Simulation summary

Calculations on the band of the C-C stretch of CH bonded to two C and Hf (the lower in wavenumber of 2 such; one mode per cell) at the reacting site after the step O-Hf(C5H5)(NMe2)2* → O-HfH(C5H5)(NMe2)* + MeN=CH2 (earlier: HfCp(NMe2)3 binds at O-H and loses NMe2 as HNMe2) on Q³ α-cristobalite SiO2(101) surface (4.9 SiOH nm⁻²) (A_cell = 1.6 nm²) with DFT (PBEsol) (remark: the product may have lower forms) yield an average bond length for the stretching mode of 1.419 Å.